DFT results

ordered In0.75Ga0.25Se [Cm], Zn-on-In substitution (site 3 of 3), 1-in-12 replacement
functional: HSE06+D3(BJ)
computed widest gap in the density of states around EF: 1.024 eV
computed occupied-unoccupied gap: 0.000 eV

Sn2Ge5 [P1], neutral Sn-site vacancy (site 1 of 4), simulation box of 28 atoms
functional: r2SCAN
average outward displacement of the defect's nearest neighbors: -0.730 angstrom
largest atomic shift in the host crystal: 2.333 angstrom

ordered In0.5Ga0.5Sb [Pmc21], (110) slab, 7.7 Å thick film
functional: LDA
ionization potential: 4.76 eV

Ga6Se5S [P3m1], neutral Se-site vacancy (site 2 of 5), 36-atom cell, μi = μi(pure element)
functional: HSE06+D3(BJ)
remark: doubtful: it includes the strain energy of another functional's geometry
formation energy: 3.37 eV

In6Ni3Pd [P3m1], neutral In-site vacancy (site 4 of 6), 30-atom cell, μi = μi(pure element)
functional: r2SCAN
remark: doubtful
formation energy: 1.49 eV

H2V2O5 [C2/m]
functional: r2SCAN
density of states within about 0.2 eV of the Fermi energy: 0.202 states/eV per atom
spin polarization near the Fermi level: 100 %
largest atomic spin magnetic moment: 0.870 μB

Mo8W2Ta [C2/m], (110) slab, 4.1 Å thick film
functional: EAM (force field)
E_surf: 2.69 J/m²

ordered NiZr0.25Ti0.75 [I4/mmm]
functional: SevenNet-l3i5 (machine-learned potential)
volume: 14.4 Å3/atom

Ti2Ge [P4/nmm], Mn-on-Ti substitution (5-fold site), 1-in-16 replacement
functional: HSE06
largest atomic spin magnetic moment: 4.223 μB

Sn3S4Se2 [R3], free-standing 2D crystal, 1 ML
functional: HISS
electron effective mass m*: 0.33 m_e

Zn3Cu2Ni [P4/mmm]
functional: PBEsol
lowest zone-center optical phonon frequency (negative if imaginary): 94.17 cm⁻¹

triclinic WCuO4 [P-1], Ta-on-W substitution, 1-in-4 replacement
functional: r²SCAN+rVV10
remark: not the ground state
computed widest gap in the density of states around EF: 1.180 eV
computed occupied-unoccupied gap: 0.063 eV
expt.: undoped WCuO4 (P-1): band gap 2.25 eV

TiZr2HfO8 [C2/m], neutral antisite Hf on the Zr sublattice, simulation box of 36 atoms
functional: DD-r²SCANH+SOC
computed widest gap in the density of states around EF: 4.731 eV
computed occupied-unoccupied gap: 4.731 eV

MoTa2Ti6 [P-3]
functional: HSE06
remark: doubtful: it includes the strain energy of another functional's geometry
formation energy per atom: 0.03 eV per atom

TaZr3C2N2 [R-3m], neutral antisite N on the C sublattice, 32-atom cell, μi = μi(pure element)
functional: r2SCAN
formation energy: -1.21 eV

CoCrV4 [P4/mmm], (110) slab, 8.2 Å thick film
functional: r²SCAN+rVV10
density of states within about 0.2 eV of the Fermi energy: 1.183 states/eV per atom

SiTe2 [C2/c]
functional: PBEsol
computed occupied-unoccupied gap: 0.186 eV

Ga3Y10As3 [P-62m]
functional: SCAN+rVV10
density of states within about 0.4 eV of the Fermi energy: 0.634 states/eV per atom

Si4C [I41/amd], (110) slab, 9.9 Å thick film
functional: LDA
WF: 4.59 eV

AlSCl [P3m1], free-standing 2D crystal, 3-layer stack
functional: HSE06+D3
cleavage energy Ecl: 0.30 J/m²

Sc5PS4 [Immm]
functional: MACE-MPA-0 (machine-learned potential)
remark: without LO-TO splitting
highest phonon wavenumber at q = 0 (without LO–TO splitting): 334 cm⁻¹

CrRb2CsF6 [Fm-3m]
functional: PBEsol+SOC
magnetization M: 0.30 μB per atom

GeSi2C3 [Cm]
functional: PET-OMat-S (machine-learned potential)
volume: 11.5 Å3/atom

Pt7HfCa2P3 [I-4m2], neutral antisite Hf on the Ca sublattice, 26-atom cell, μi = μi(pure element)
functional: PET-OMat-S (machine-learned potential)
formation energy: 1.22 eV